Calculated properties

Compound  Symmetry  Functional  Formation energy [eV per atom]
TiSnPtTe₆  P3m1, no. 156  HSE06+D3(BJ)  -0.46